| compound | system | theory | remark | result |
|---|---|---|---|---|
| α-cristobalite SiO2(101) with 4.9 single silanols per nm² | band of the Si-O stretch of O bonded to Mo and Si (mixed with the Mo-O stretch of O bonded to Mo and Si; one mode per cell) at the reacting site before the step O-MoCl3(OH)* + H2O → O-MoCl2(OH)2* + HCl (earlier: MoCl5 binds at O-H and loses Cl as HCl, then H2O replaces the grafted group's Cl with OH, releasing HCl), 1.6 nm² cell | r2SCAN+rVV10 | - | mean length of the bonds involved in the stretch 1.665 angstrom; axial component of the bond's Cartesian interatomic force constant 14.8 eV/Å²; share of the assigned vibration in the band 48 % |
| β-Si₃N₄(0001) functionalized with NH₂ at 6.0/nm² and NH at 6.0/nm² | band of the antisymmetric N-H stretch of NH2 bonded to Si (one mode per cell) at the reacting site after the step N-H* + HfCl4 → N-HfCl3* + HCl, cell area 1.5 nm² | DFT-PBEsol | the product may have lower forms | mean length of the bonds involved in the stretch 1.019 angstrom |